- gas-phase reaction MoCl4(thf)2 → MoCl3(thf)2 + Cl, thf: tetrahydrofuran: PBE0-D3(BJ) r(Mo-Cl), leaving ligand, reactant geometry 2.358 Å, total Wiberg-Mayer bond order to the leaving ligand 0.71, relaxed force constant of the bond that breaks 158 N/m, net Bader charge on the leaving group in the reactant -0.60 e, non-ZPE-corrected dissociation energy to fragments in their unrelaxed geometries 342 kJ/mol
- 4H-SiC [P63mc], interstitial Mg, 4H polytype, charge +2, no free-carrier scattering, 1e20 defects/cm³, averaged over directions: r2SCAN + T-matrix and Boltzmann transport (remark: this method missed its lab check on dopants that give free carriers; the defect's scattering is probably a little low) phonon thermal conductivity degradation (T = 300 K) 37 %, additional thermal resistivity at 300 K 1.4 m K/kW
- RhSi [Pnma], interstitial H, another low site, H next to 2 Rh and 2 Si, 1.55 Å from the nearest ideal Rh site: PBEsol on rescaled r2SCAN geometries (remark: not checked against measurements) E − E_ref (no ZPE, ref. = most stable site in r2SCAN, with H adjacent to 3 Rh + 3 Si) 0.15 eV
- amorphous InGaZnO4 with a low mass density of 5.53 g cm⁻³, Ga atom (neighbours O at 1.79, 1.82, 1.88 and 1.90 Å; nearest metal In at 2.96 Å; 3.01 Å from the defect) at interstitial H (charge +1; as a hydroxyl; nearest metals In at 2.6 Å, Ga at 2.6 Å, In at 3.0 Å, Ga at 3.0 Å and Zn at 3.5 Å): DFT (r2SCAN) (remark: not checked against measurements; a learned potential made the glass; includes a lasting rearrangement of the glass; without the cell's charged background, about 0.2 eV higher per unit of positive charge; with the core hole its sign may differ) initial-state contribution to the Ga 1s binding energy shift from the average over Ga atoms in the defect-free film -0.09 eV, initial-state Ga 1s core-level binding energy shift relative to the same atom in the defect-free structure -0.41 eV
- clean (110) facet of W, full inhibitor layer of 1-octanethiol (bound by OctSH → C8H17S* + ½ H2), 1.48 nm² cell, 6.1 molecules per nm²: rev-vdW-DF2//r2SCAN+rVV10 (remark: r2SCAN+rVV10 missed its lab check on layers' densities and losses) mean ΔE_rxn per molecule -2.74 eV, reaction energy of re-inserting the least stable molecule into the layer -3.02 eV
- α-aluminum oxide [R-3c], Ga_Al, charge -1, spin 1/2, about C3 symmetry, nucleus: Ga with 6 O at 2.00 to 2.26 Å, part of the defect and with the most spin: PBEsol on HSE06 geometries (remark: this charge is never the stable one) CQ(⁶⁹Ga) 20.1 MHz, integrated spin magnetization in the atom's Voronoi volume 0.379 electrons
- near-interfacial H_i defect in an a-HfO2/a-InGa3Zn2O8 stack, 3.8 Å into the amorphous HfO2 from interface 2, bonded to 1 O at charge +1, bonded to 3 Hf at charge -1: hybrid DFT (HSE06) (remark: one site in one model; one charge is only metastable; includes a wider rearrangement of the stack; this method missed its lab check; includes rebonding) mass-weighted displacement ΔQ between charge states +1 and -1 18.3 amu^½ Å
- H_i in a-Ga-Zn-O (Ga:Zn = 1:5), mean over samples: DFT (r2SCAN) (remark: a learned potential made the glass; not checked against measurements; the RPA puts such levels lower in energy) charge transition level ε(+1/-1) below the CBM using the lowest-energy site of each charge state (-1 state restricted to the hydride) -0.76 eV
- the reaction Rh(acac)3* → Rh(CH3C(O)CHC(CH2)O)(acac)2* + H* on Rh(111) precovered with 3.8 CO per nm², 1.57 nm² cell, acac: acetylacetonate: harmonic transition-state theory on r2SCAN+rVV10//rev-vdW-DF2 (remark: the same calculation in rev-vdW-DF2 missed its lab check on clean surfaces' barriers; the barrier may be too high, as the path starts above the reactants' lowest state; the slab's lower magnetic state isn't used; may be too fast, as any rise to the separated fragments isn't counted) log10 kf(200 °C) in s⁻¹ 10.6, log10 kf(300 °C) in s⁻¹ 11.2, log10 kf(400 °C) in s⁻¹ 11.5
- a-SiO2 with 4.1 surface OH sites per nm², band of the symmetric C-H stretch of CH3 bonded to O (2 modes per cell) at the reacting site after the step O-H* + SiPh(OMe)3 → O-SiPh(OMe)2* + MeOH, 1.5 nm² cell: rev-vdW-DF2 (remark: one small patch, and a learned potential made the glass; the product may have lower forms) average length of the stretching bonds 1.102 Å
- TiN(111) covered by a complete O layer continuing the N sublattice, with H on one third of the O atoms, reaction O-H* + MoCl5 → O-MoCl4* + HCl at a full inhibitor layer of trimethoxy(propyl)silane (bound by Si(nPr)(OMe)3 + H* → SiC5H13O2* + CH4O; 1.8 per nm²), 1.62 nm² cell, gas at 10 Pa: transition-state theory on rev-vdW-DF2//r2SCAN+rVV10 (remark: not checked against measurements; each molecule is taken to wait as the bound ion; from a constrained structure, not a true saddle; with estimated vibrations) log10 of the backward rate constant (s⁻¹) at 400 °C 12.5, log10 of the reaction probability per surface collision at 400 °C -0.4
- aqueous cleavage of the Si-O bond of Si(CH(CH3)2)(OH)2-OSiH3 (a cluster model of a low-k film or a silane's monolayer) by OH⁻, 3 further explicit waters, etchant at 1 mol/L, associative path: ωB97M-V/SMD//B3LYP-D4 (remark: this method missed its lab check; the change with temperature is unreliable) largest free energy barrier at 80 °C measured from the reactants or any preceding minimum 58.0 kJ/mol, common logarithm of the transition-state theory (TST) rate per bond per second in 1 molar etchant at 80 °C 4.3